DFT results

amorphous Ga-Zn oxide (Ga:Zn = 1:5), O atom (bonded to 4 Zn; 3.44 Å from the defect) at interstitial H (charge +1; as a hydroxyl; nearest metals Zn at 2.6 Å, Zn at 2.7 Å, Zn at 2.8 Å, Zn at 3.0 Å and Zn at 3.0 Å) by HSE06 on r2SCAN geometries (remark: such values missed their lab check; a learned potential made the glass; includes a lasting rearrangement of the glass) → ¹⁷O quadrupole coupling constant (C_Q) -1.81 MHz
the reaction CHC(O)CCO* → CHC(C)O* + CO* on Ir(211) by harmonic transition-state theory on optB88-vdW//rev-vdW-DF2 (remark: the same calculation in rev-vdW-DF2 missed its lab check on barriers) → log10(k1/s⁻¹), forward step, T = 200 °C 8.8, log10(k1/s⁻¹), forward step, T = 300 °C 9.6, log10(k1/s⁻¹), forward step, T = 400 °C 10.2, common logarithm of the rate constant of the back reaction in s⁻¹ per site, at 300 °C and unit coverages -6.6
beryllia (BeO) [P6_3mc], 1/3[1-100](0001) slip, glide set, εzz = −3% with z normal to the slip plane, energies as enthalpies at the resulting constant σzz by LDA on r2SCAN geometries (remark: not checked against measurements) → unstable stacking fault energy γ_usf with relaxation only normal to the slip plane 2065 mJ/m², generalized stacking fault energy (GSFE) at the end of the slip path, relaxed only normal to the fault plane 86.3 mJ/m²
(100)-oriented TiO2/GeO2 superlattice in the rutile structure, 1/3 cation-layer sequence, stress-free, sp. gr. P2/m, ideal rutile axis convention by LDA (remark: the same calculation in PBEsol on the r2SCAN+rVV10 structure missed its lab check) → electronic contribution to the permittivity along a 4.81, ε∞ (E ∥ b) 4.82, high-frequency dielectric constant along c 5.63
amorphous Si3N4 surface with 4.3 NH2 nm⁻² and 4.3 NH nm⁻², reaction N-H* + MoCl5 → N-MoCl4* + HCl at a full inhibitor layer of benzotriazole (bound by benzotriazole + NH2* → C6H4N3* + NH3; 3.4 per nm²), 1.16 nm² surface unit cell by rev-vdW-DF2//r2SCAN+rVV10 (remark: not checked against measurements; its edge-sharing tetrahedra may be unusually reactive; one patch of a glass that a learned potential made; other bonds change too; the by-product is still bonded; the slab has a lower form) → E_rxn (isolated reactants to intermediate, byproduct retained) 0.58 eV
Ga-substituted wurtzite Al0.75Sc0.25N (8.33% cation-site substitution), (0001)-oriented film at 0% biaxial strain, single Al32Sc12Ga4N48 special quasirandom structure, lowest unconstrained polarization-switching path found for 48 formula units by PBEsol (remark: not checked against measurements) → ferroelectric switching barrier 73.5 meV per formula unit
Mo self-diffusion along the coincidence interface of Mo(001) with TiN(001), 8:9 surface unit cells, twist angle 45°, in-plane strain in TiN of -0.7% and -0.7% by PBEsol (remark: the same calculation in r2SCAN missed its lab check; an idealized interface) → Q along [010] (formation + migration) 2.17 eV, Q along [-100] (formation + migration) 2.17 eV, minimum activation energy over directions, referenced to bulk diffusion -2.05 eV
(2×2)-O/Ru(0001) (0.25 ML, hcp hollow), Cl atom (bonded to In, and to Ru of the surface; one of 2 alike) of intact adsorbed InCl3, adsorbed at an areal density of 0.99/nm² by r2SCAN ΔSCF on r2SCAN+rVV10 geometries (remark: its lab check passed, but had no case like this; partly dissociated, with a bond stretched by over 18%; at best metastable, as a reacted form is lower) → BE(Cl 2p3/2) relative to the Fermi edge with single-line experimental calibration 197.50 eV
elementary step CN* → C* + N* on Ti5Si3(0001) (Si/Ti-terminated) by harmonic transition-state theory on r2SCAN+rVV10//rev-vdW-DF2 (remark: the same calculation in rev-vdW-DF2 missed its lab check on barriers; run without spin, with rev-vdW-DF2's change with spin added; the program warned about an electronic state; a lower minimum than the products' lies just after the saddle) → common logarithm of the rate constant of the back reaction in s⁻¹ per site, at 300 °C and unit coverages -13.9
gas-phase reaction MoOBr2 → MoBr2 + O by RPBE//PBE0-D3(BJ) (remark: not checked against measurements) → enthalpy change for the reaction at 298 K 672.3 kJ/mol
amorphous In-Ga oxide (In:Ga = 1:5), O atom (bonded to 3 Ga; 3.58 Å from the defect) at interstitial H (charge -1; as H on metal; nearest metals Ga at 1.6 Å, Ga at 2.6 Å, Ga at 3.1 Å, Ga at 3.2 Å and Ga at 3.3 Å) by LAK on r2SCAN geometries (remark: such values missed their lab check; a learned potential made the glass; usually not the lowest form at this charge) → ¹⁷O quadrupole coupling constant (C_Q) 5.41 MHz
a-InGaZnO (In:Ga:Zn = 2:2:1), Ga atom (bonded to 4 O; 3.94 Å from the defect) at interstitial H (charge -1; as H on metal; nearest metals Ga at 1.8 Å, In at 2.0 Å, In at 2.7 Å, In at 3.0 Å and Ga at 3.0 Å) by HSE06 on r2SCAN geometries (remark: such values missed their lab check; a learned potential made the glass; usually not the lowest form at this charge) → C_Q(⁷¹Ga) 12.7 MHz
the reaction Cu(C2H4)* → Cu* + C2H4* on Cu(111) by harmonic transition-state theory on rev-vdW-DF2 (remark: this method missed its lab check on barriers) → log10(k1/s⁻¹), forward step, T = 200 °C 5.1, log10(k1/s⁻¹), forward step, T = 300 °C 6.5, log10(k1/s⁻¹), forward step, T = 400 °C 7.6, common logarithm of the rate constant of the back reaction in s⁻¹ per site, at 300 °C and unit coverages 11.9
ZnPd2 [Pnma], r²SCAN meta-GGA geometry, axes labelled c, a, b from longest to shortest by r2SCAN + SOC → ballistic conductance per unit area across the (111) plane 0.427 ×10¹⁵ S/m²
O vacancy–Cl complex near the amorphous Al2O3/bixbyite In2O3(001) interface, located in bixbyite-type In2O3 at a distance of 2.4 Å from interface 1 by r²SCAN (remark: one site in one model; not checked against measurements) → Eb(Cl) at constant q = +1 (vs. free Cl atom, Eb > 0 means bound) 3.10 eV, binding energy with respect to free atomic chlorine (positive if bound) for EF at the valence band edge of bixbyite-type In2O3 1.04 eV, Cl binding energy relative to the gas-phase atom (positive when bound, EF midway between the VBM and CBM of bixbyite In2O3) 1.87 eV, Cl binding energy Eb (free-atom reference, positive if bound, EF at the bixbyite In2O3 CBM) 2.71 eV
rutile-type TiO2 with 4 substitutional Al on the Ti sublattice and 2 vacancies on the O sublattice per 16-formula-unit cell, stress-free C2/m cell, most stable ordering found, in the frame of the ideal rutile cell with a ≤ b by LDA (remark: the same calculation in r2SCAN+rVV10 missed its lab check; undoped rutile TiO2 comes out much too soft) → ω_soft (E ∥ a) 218 cm-1, soft-mode frequency (E ∥ b) 218 cm-1, c-axis soft-mode frequency 171 cm-1, relative contribution of the soft mode to the lattice dielectric constant along a 0.11, soft-mode fraction of the ionic dielectric constant along b 0.12, soft-mode dielectric strength normalised to the sum over all polar phonons (E ∥ c) 0.15
unsupported (111) nanosheet of 5 cation layers taken from the cubic P-43m polymorph of ZrO2, at +1.5% biaxial strain, bare, held to its symmetry by one-shot HSE06 on r2SCAN+rVV10 orbitals and geometries (remark: not checked against measurements; keeps its phase only while its symmetry is held; the k-mesh can miss a band edge) → IP (surface with the higher vacuum level) 7.59 eV, ionization energy of the surface with the lower vacuum level 7.51 eV, electron affinity Eea of the termination with the higher vacuum energy 2.33 eV, electron affinity of the surface with the lower vacuum level 2.24 eV, calculated band gap (counting any surface states) 5.3 eV
the gas-phase dissociation HfH → Hf + H by CCSD(T)//ωB97X-D3(BJ) (remark: not checked against measurements; an atom's spin-orbit lowering may be too small) → bond strength (BDE, 0 K) 2.80 eV
monoclinic HfO2 [P21/c], interstitial C, in the lowest form on its migration path by HSE06 (remark: a rival form or path lies close; not checked against measurements) → relaxation volume for q = +4, EF at the VBM 15.2 Å^3, relaxation volume in charge state +4 with the Fermi level at the conduction band minimum 15.5 Å^3
a-SiO2 with a surface OH coverage of 4.1 per nm², reaction Ru(acac)2(CO)2 → Ru(acac)2(CO)* + CO (Ru(acac)2(CO)2 = bis(acetylacetonato)dicarbonylruthenium), 1.45 nm² supercell, gas pressure 10 Pa by transition-state theory on rev-vdW-DF2//r2SCAN+rVV10 (remark: this method missed its lab check on sticking probabilities; one patch of a glass that a learned potential made; the slab has a lower form; with estimated vibrations) → log10 k_fwd (k_fwd in s⁻¹, adsorbed reactant) at 250 °C -7.4
Al(111) with its terrace covered by 0.9 Cl per nm², etch step *AlCl2 + *Cl → AlCl3(g) (the Al is an adatom, and takes Cl from the terrace), surface unit cell of 1.10 nm² by r2SCAN+rVV10 → ZPE correction to Ea -0.01 eV, ZPVE correction to the reaction energy to the isolated products 0.00 eV
CH3NH* → CH3* + NH* on Si-terminated NiSi2(111) by r2SCAN+rVV10//rev-vdW-DF2 (remark: the same calculation in rev-vdW-DF2 missed its lab check) → reaction barrier measured from the adsorbed reactant 2.84 eV
the gas-phase ligand exchange WF6 + AlH3 → WHF5 + AlH2F by CCSD(T)//ωB97X-D3(BJ) (remark: not checked against measurements; its basis overbinds saddles with such heavy atoms, so the barrier is probably too low) → H(TS) − ΣH(isolated starting reactants) at 298 K for step 1 of 2 on the singlet path 0.4 kJ/mol
gas-phase reaction Al(C2H5)I2 → AlI2 + C2H5 by a collision-limit estimate on ωB97M-V//PBE0-D3(BJ) with Lindemann falloff (remark: not checked against measurements) → log10 of the upper-bound rate coefficient in s⁻¹ (300 °C, 100 Pa N2 buffer gas) -9.6
a-InGaZnO (In:Ga:Zn = 4:1:1), O atom (bonded to 3 In and 1 Zn; 3.21 Å from the defect) at interstitial H (charge -1; as a hydroxyl; nearest metals In at 2.4 Å, In at 2.5 Å, In at 2.8 Å, In at 2.9 Å and In at 2.9 Å) by r²SCAN (remark: not checked against measurements; a learned potential made the glass; it may ionize in a larger cell; metals trap two of the electrons, and in HSE06 such forms are almost never as stable as charge +1; includes a lasting rearrangement of the glass; without the cell's charged background, about 0.2 eV higher per unit of positive charge; with the core hole its sign may differ) → initial-state chemical shift of the O 1s binding energy from its mean in the defect-free film -0.07 eV, change in the atom's initial-state O 1s binding energy on introducing the defect -0.16 eV
a-Ga-Zn-O (Ga:Zn = 1:2) containing an O_i defect, at a site where it rests at charge 0 as a peroxide ion, with O bonded to Zn at 1.97 Å, Ga at 2.21 Å, Zn at 2.24 Å, and O bonded to Zn at 1.93 Å, Zn at 2.00 Å, Fermi level at the conduction band minimum, against ½O2 by HISS (remark: a learned potential made the glass; not checked against measurements, and a related check on crystals missed; a single hole may be bound too weakly; one site in one model) → E_f (q = -1) -0.18 eV
pristine MgO(100), Si atom (in H9NSi3; bonded to 3 H and N) of reacted trisilylamine (rearranged), adsorbed at an areal density of 0.71/nm² by HSE06 ΔSCF on r2SCAN+rVV10 geometries (remark: its lab check passed, but had no case like this; other products may be lower) → Si 2p3/2 XPS peak position on a binding-energy scale zeroed at the adsorbate-free surface's vacuum level and calibrated with one measured line 105.08 eV
the aqueous equilibrium [Al(NH2OH)(H2O)5]³⁺ ⇌ [Al(NH2OH)(OH)(H2O)4]²⁺ + H⁺, ligand, in any protonation state: hydroxylamine by LC-ωPBE-D3(BJ)/SMD//B3LYP-D4 with no outer waters and a literature proton hydration energy (remark: the same calculation in ωB97M-V/SMD missed its lab check; the method's mean absolute error on like measurements is 4.1 log units) → pK_a at 25 °C -1.1
a-InGaZnO (In:Ga:Zn = 1:4:1), O atom (bonded to 2 Ga and 1 Zn; 2.92 Å from the defect) at an O vacancy holding one H (charge -1; as H on metal; the missing O was bonded to 3 Ga; nearest metals Ga at 1.8 Å, Ga at 2.2 Å, Ga at 2.4 Å, Ga at 2.8 Å and Zn at 3.2 Å) by r²SCAN (remark: not checked against measurements; a learned potential made the glass; it may ionize in a larger cell; metals trap two of the electrons, and in HSE06 such forms are almost never as stable as charge +1; without the cell's charged background, about 0.2 eV higher per unit of positive charge; with the core hole its sign may differ) → initial-state chemical shift of the O 1s binding energy from its mean in the defect-free film -0.07 eV, change in the atom's initial-state O 1s binding energy on introducing the defect -0.04 eV
Mo on Si's site in free-standing monolayer MoSi2N4 by HSE06 (remark: such values missed their lab check) → (+/0) level relative to the valence band maximum 0.15 eV, donor ionization energy (+/0) 2.13 eV, charge-state transition energy E(+1/0) on the absolute vacuum scale -5.64 eV
SiO2 film on (1-100)-oriented 4H-SiC, O atom (bonded to 1 C at 1.47 Å and 1 Si at 1.65 Å with an angle of 128°; 1.2 Å into the amorphous SiO2 from the interface) in a stack by HSE06 ΔSCF (remark: atoms' shifts narrowly missed their lab check; one small model of the interface) → O 1s BE shift (reference: mean peak position inside the amorphous SiO2 film) -0.32 eV
vitreous Ta2O5, reaction Ta-O + H2O → Ta-OH + H-O of one molecule with one Ta-O bond, at the transition state for one representative 2.05 Å Ta–O bond, attacked Ta coordinated by 6 O, leaving O by 3 Ta at 108° and 124° to that bond by r2SCAN+rVV10 (remark: a learned potential made the glass; other bonds change too; the attacked bond doesn't fully break; a higher saddle may lie on the way) → Ta(attacked)–O(leaving) distance 2.36 Å, distance of the molecule's oxygen atom from the attacked tantalum atom 2.58 Å, distance d(O–H) between the molecule's O and the H being transferred 1.37 Å, r(leaving O···transferred H) 1.07 Å